Simulation summary

| formula | symmetry | case | theory | remark | result |
|---|---|---|---|---|---|
| YScAg4 | Cmmm | (100) surface, 10.2 Å film | DFT-HSE06 | - | density of states N(E) averaged over approximately E_F ± 0.2 eV 0.513 states/eV per atom |
| TiMo2RuN4 | #164 | (11-20)-oriented surface, 7.1-Å-thick slab | DFT-r2SCAN | doubtful: the average over energy may be far from the value at the Fermi level itself, and can even change the other way | density of states N(E) averaged over approximately E_F ± 0.2 eV 0.601 states/eV per atom |
| YNbSi | #129 | (100)-oriented surface, 7.9-Å-thick slab | DFT-HSE06 | - | density of states N(E) averaged over approximately E_F ± 0.2 eV 0.596 states/eV per atom |
| LaZr2Ga2 | I4/mmm | - | r2SCAN+SOC | - | density of states N(E) averaged over approximately E_F ± 0.2 eV 1.188 states/eV per atom |
| Au4Cu2Zn3 | #12 | - | r2SCAN+SOC | - | density of states N(E) averaged over approximately E_F ± 0.2 eV 0.271 states/eV per atom |
| NbPd | - | (101) film, approximately 9 Å thick, {111} in cubic notation | DFT-r2SCAN | - | density of states N(E) averaged over approximately E_F ± 0.2 eV 0.951 states/eV per atom |
| CoNi2Te2 | #72 | (010)-oriented surface, 5.2-Å-thick slab | HISS | - | density of states N(E) averaged over approximately E_F ± 0.2 eV 0.524 states/eV per atom |
| GeSi3C3Sn | Amm2 | (010) surface, 13.8 Å film | HISS | doubtful | density of states N(E) averaged over approximately E_F ± 0.2 eV 0.238 states/eV per atom |
| VPt3 | #11 | (001)-oriented surface, 8.9-Å-thick slab | DFT-HSE06 | - | density of states N(E) averaged over approximately E_F ± 0.2 eV 0.591 states/eV per atom; spin polarization near E_F 7.72 %; maximum local spin moment 2.014 μ_B |
| Co3Ni8 | #12 | (100)-oriented surface, 3.8-Å-thick slab | LDA (VWN) | - | density of states N(E) averaged over approximately E_F ± 0.2 eV 1.559 states/eV per atom; spin polarization near E_F -74.42 %; maximum local spin moment 1.837 μ_B |
| Co2Al3 | #166 | - | HSE12 | - | density of states N(E) averaged over approximately E_F ± 0.2 eV 0.255 states/eV per atom; spin polarization near E_F -28.26 %; maximum local spin moment 1.829 μ_B |
| ScZrRu2 | #225 | - | r2SCAN+rVV10 | - | density of states N(E) averaged over approximately E_F ± 0.2 eV 0.412 states/eV per atom; average electron speed at the Fermi level 7.016 10⁵ m/s |
| Zr2TiN | #71 | (100)-oriented surface, 8.2-Å-thick slab | DFT-HSE06 | - | density of states N(E) averaged over approximately E_F ± 0.2 eV 0.698 states/eV per atom |
| BaHfAu2Ga2 | #187 | - | DFT-HSE06 | - | density of states N(E) averaged over approximately E_F ± 0.2 eV 0.388 states/eV per atom |
| Au8ZnAl2 | #2 | (001)-oriented surface, 13.2-Å-thick slab | DFT-r2SCAN | - | density of states N(E) averaged over approximately E_F ± 0.2 eV 0.279 states/eV per atom |
| CaNi2In2 | #12 | (010)-oriented surface, 9.9-Å-thick slab | DFT-r2SCAN | doubtful | density of states N(E) averaged over approximately E_F ± 0.2 eV 0.686 states/eV per atom |
| V5Ru6Zn | #65 | (010)-oriented surface, 12.6-Å-thick slab | DFT-r2SCAN | - | density of states N(E) averaged over approximately E_F ± 0.2 eV 0.814 states/eV per atom |
| Heusler VRu2Ga | - | (110)-oriented surface, 4.2-Å-thick slab | r2SCAN+SOC | - | density of states N(E) averaged over approximately E_F ± 0.2 eV 0.806 states/eV per atom |
| Hf2PdCu | #123 | (110)-oriented surface, 9.2-Å-thick slab | DFT-r2SCAN | - | density of states N(E) averaged over approximately E_F ± 0.2 eV 1.044 states/eV per atom |
| CoPdNi2 | #119 | (100)-oriented surface, 5.4-Å-thick slab | DFT-PBEsol | doubtful | density of states N(E) averaged over approximately E_F ± 0.2 eV 1.439 states/eV per atom; spin polarization near E_F -81.86 % |
| Mn2AuN | #166 | (11-20)-oriented surface, 7.2-Å-thick slab | DFT-HSE06 | - | density of states N(E) averaged over approximately E_F ± 0.2 eV 0.284 states/eV per atom; spin polarization near E_F -2.81 %; maximum local spin moment 3.548 μ_B |
| Y2PtAl | P4/mmm | - | DFT-HSE06 | - | density of states N(E) averaged over approximately E_F ± 0.2 eV 0.330 states/eV per atom; average electron speed at the Fermi level 6.220 10⁵ m/s |
| Ti6Sn2O | #225 | (111)-oriented surface, 14.3-Å-thick slab | DFT-PBEsol | - | density of states N(E) averaged over approximately E_F ± 0.2 eV 1.262 states/eV per atom |
| CoTi2S4 | C2/m | (001) surface, 15.3 Å film | DFT-r2SCAN | - | density of states N(E) averaged over approximately E_F ± 0.2 eV 0.574 states/eV per atom |
| Nb3Ge2 | P4/mbm | - | HSE03 | - | density of states N(E) averaged over approximately E_F ± 0.2 eV 0.493 states/eV per atom |
| V5Al | #65 | - | rev-vdW-DF2 | - | density of states N(E) averaged over approximately E_F ± 0.2 eV 1.021 states/eV per atom |
| Fe3Pt2Pd | P2/m | (001) surface, 13.0 Å film | mTASK | - | density of states N(E) averaged over approximately E_F ± 0.2 eV 0.605 states/eV per atom; spin polarization near E_F -55.71 %; maximum local spin moment 3.514 μ_B |
| RuRhZnSn | #216 | - | DFT-PBEsol | - | density of states N(E) averaged over approximately E_F ± 0.2 eV 0.301 states/eV per atom; average electron speed at the Fermi level 7.498 10⁵ m/s; isotropic shear modulus μ (Hill approximation) 91.94 GPa; Hill-averaged Young's modulus 239.6 GPa; second-order elastic constant C11 301.9 GPa; second-order elastic constant C12 153.4 GPa |
| PtPd3Ag2 | #11 | (100)-oriented surface, 7.9-Å-thick slab | vdW-DF-C09 | - | density of states N(E) averaged over approximately E_F ± 0.2 eV 1.139 states/eV per atom |
| Ca6AgGa5 | Cmmm | (010) surface, 15.3 Å film | DFT-r2SCAN | doubtful: the cells may differ in a second way, such as a distortion that only some of them made, so their differences needn't come from the stated change | density of states N(E) averaged over approximately E_F ± 0.2 eV 0.444 states/eV per atom |
| Ta5W | #123 | - | WC | - | density of states N(E) averaged over approximately E_F ± 0.2 eV 1.114 states/eV per atom |
| V5Se4 | I4/m | (101) surface, 9.2 Å film | DFT-HSE06 | doubtful: the cells may differ in a second way, such as a distortion that only some of them made, so their differences needn't come from the stated change | density of states N(E) averaged over approximately E_F ± 0.2 eV 0.410 states/eV per atom |